First-principles data

- Fe2Co2N [No. 123]: GGA-PBEsol (remark: doubtful: it includes the strain energy of another functional's geometry) energy of formation -0.07 eV/atom
- cubic perovskite MgAgF3 [No. 221]: GGA-PBEsol (remark: doubtful: it includes the strain energy of another functional's geometry) energy of formation -2.56 eV/atom
- TaWSe2S2 [P3m1], 4 + 4 superlattice: GGA-PBE (remark: doubtful: it includes the strain energy of another functional's geometry) energy of formation -0.81 eV/atom
- HfZrAlAsTe2 [No. 25], superlattice with 1/1 periodicity: GGA-PBE energy of formation -0.78 eV/atom